| crystal | symmetry | system | functional | remark | result |
|---|---|---|---|---|---|
| Th$_{3}$Au$_{4}$Sn$_{4}$ | No. 121 | (101) slab | DFT (r2SCAN) | may be polar | surface energy 1.01 J/m² |
| Bi$_{23}$MoSbAs$_{7}$Se$_{24}$ | No. 8 | - | r2SCAN+rVV10 | - | density 7.43 g/cm³; energy above competing phases 88 meV/atom; cohesive energy 2.99 eV/atom |
| CrAs | P63/mmc | (10-11) surface | DFT (r2SCAN) | - | work function 4.32 eV |
| GaAl$_{4}$N$_{5}$ | No. 186 | (10$\bar{1}$1) slab | r2SCAN+rVV10 | may be polar | surface energy 2.86 J/m² |